Calculated properties

Within r²SCAN+rVV10, monoclinic Cd5SeS4 (P21) is found to have a bulk modulus B of 61 GPa.

In the lab, Sc6WO12 (R-3) shows a formation enthalpy of -6577.2 kJ/mol. Within HSE06, rhombohedral Sc6WO12 (R-3) is found to have a heat of formation of -3.4 eV per atom.

rhombohedral Mg3Ni3MnO8 (R-3m) was studied in r²SCAN+U, where its atomic volume equals 10 Å³/atom.

Within harmonic phonons (r²SCAN, with PBEsol+U's Born charges), monoclinic Mn3O5(OH) (Cm) is found to have a ZPVE (r²SCAN) of 100.9 meV/atom, a max. phonon freq. (r2SCAN) of 3576 cm⁻¹, a softest cell-doubling zone-boundary phonon in r2SCAN (imaginary frequencies given as negative) of 64 cm⁻¹, an upper-to-lower edge frequency ratio of the lowest phonon band gap (r2SCAN, 1 if no gap) of 3.92 and a volumetric heat capacity at 298 K in the harmonic approximation (r2SCAN) of 3.016 MJ/(m³·K).

In experiments on GeSe2 (phase not stated), the formation enthalpy is -93.2 kJ/mol (298.15 K). orthorhombic GeSe2 (Fdd2) was studied in r2SCAN, where its heat of formation equals -0.3 eV per atom.

monoclinic NaAuSe2 (P21/c) was studied in r2SCAN, where its theoretical density equals 6.48 g/cm³, its ΔE vs. competing phases equals -36 meV/atom and its cohesive energy per atom equals 3.00 eV per atom.

Ga5As3Te3 (Pmm2) was studied in Boltzmann equation in r²SCAN+rVV10 (remark: without scattering by electrons), where its κ_L,max/κ_L,min at 300 K (r2SCAN, BTE) equals 2.33, its lattice thermal conductivity along the least conductive direction at 300 K (BTE, r2SCAN) equals 4.52 W/mK and its orientation-averaged phonon thermal conductivity at 300 K from r²SCAN Boltzmann transport calculations equals 6.71 W/mK.

When HfSiO4 (phase not stated) is measured, the electronic permittivity is 3.8. zircon-type HfSiO4 was studied in r2SCAN, where its electronic contribution to the dielectric constant equals 3.71, its wavenumber of the softest optical phonon equals 144 cm⁻¹ and its highest Γ-point phonon frequency including LO–TO splitting equals 1110 cm⁻¹.

NaNi2H3S2O10 (C2/m) was studied in r²SCAN+U, where its bulk modulus B equals 69 GPa.

tetragonal MgZn3Te4 (I-42m) was studied in an optimally tuned hybrid (PBE-based, with a spin-orbit correction), where its calculated smallest vertical gap minus fundamental gap at the optimally tuned hybrid level equals 0.00 eV.

Within r2SCAN, B2 CoGa (Pm-3m) is found to have a maximum local moment m_max of 0.72 μB, a magnetic polarization J of 0.00 T, a magnitude of the spin polarization at the Fermi level of 0.00 % and a FM stabilisation energy against the most favourable competing order of -39 meV per magnetic atom.

hexagonal Hf4GeN3 (P63/mmc) was studied in r2SCAN, where its bulk resistivity at room temperature equals 37 μΩ-cm.

trigonal Li2Ni3Zn4 (P-3m1) was studied in r2SCAN, where its atomic volume equals 12 Å³/atom.

Within r²SCAN+rVV10, cubic Ga4GeTe3 (Pm-3m) is found to have a shear modulus of 28 GPa and an elastic modulus of 71 GPa.

Within r2SCAN, a (10-14)-oriented rhombohedral YInO3 surface (R-3) is found to have an E_surf of 1.4 J/m^2.

Dy2NiMnO6 (P21/c) was studied in Boltzmann equation in r²SCAN+U (remark: without scattering by spins), where its smallest principal value of the lattice thermal conductivity tensor at 300 K from the Boltzmann transport equation with r²SCAN+U equals 6.96 W/mK and its r2SCAN+U BTE lattice thermal conductivity κ_lat at 300 K, averaged over x, y and z equals 7.32 W/mK.